DFT results

Within r²SCAN, VMnCoPt (Pmmm) (remark: doubtful) is found to have a heat of formation of -0.43 eV per atom.
Pb₂Hg₆Se₄Te₃S (Fmm2, No. 42) was studied in PBEsol, where its heat of formation equals -0.17 eV per atom.
MnRu₃Ga₄ (P4/mmm, No. 123) was studied in PBEsol, where its heat of formation equals -0.26 eV per atom.
Within revTPSS, Ba₂Sr₂Sb₂O (I4/mmm, No. 139) (remark: doubtful: it includes the strain energy of another functional's geometry) is found to have a heat of formation of -1.68 eV per atom.
Within HSE06, Sc₂LiAgTe₄ (Ima2, No. 46) is found to have a heat of formation of -1.15 eV per atom.
Ba3CoV2O9 (P-3m1) was studied in r²SCAN, where its heat of formation equals -2.77 eV per atom.
Within r²SCAN, Pd₇In (I4/mmm, No. 139) is found to have a heat of formation of -0.25 eV per atom.
NiSn₂Bi (P2₁/m, No. 11) was studied in r²SCAN (remark: doubtful: it includes the strain energy of another functional's geometry), where its heat of formation equals 0.13 eV per atom.
Within r²SCAN, Pb₃Hf₂S₇ (I4/mmm, No. 139) is found to have a heat of formation of -1.06 eV per atom.
Cr₂PtB₂ (Immm, No. 71) was studied in PBEsol (remark: not the ground state; doubtful), where its heat of formation equals -0.26 eV per atom.
Ca₂LiGe₃Al₄ (P4̄m2, No. 115) was studied in MACE-MPA-0 (machine-learned potential), where its heat of formation equals -0.27 eV per atom.
ZrTe₅ (Cmcm, No. 63) was studied in r²SCAN+rVV10, where its heat of formation equals -0.57 eV per atom.
Within r²SCAN, Sc₆HfZr (Pmm2, No. 25) is found to have a heat of formation of 0.01 eV per atom.
Within r²SCAN, Ba₄N₂HCl (R3̄m, No. 166) (remark: doubtful: two programs disagree under PBEsol) is found to have a heat of formation of -1.15 eV per atom.
Within r²SCAN, SnSiNi₆Ge₄ (P6/mmm, No. 191) (remark: doubtful: it includes the strain energy of another functional's geometry) is found to have a heat of formation of -0.18 eV per atom.
Within PET-OMat-S (machine-learned potential), Sn₃CdS₄ (Pm3̄m, No. 221) is found to have a heat of formation of -0.42 eV per atom.